Simulation summary

We ran r²SCAN on HfPdPt2 (P4/mmm, #123) and found that its zz component of the Pt electric-field-gradient tensor in its principal axis system is -12.8 ×10²¹ V/m² and its Pt quadrupolar asymmetry parameter ηQ is 0.53.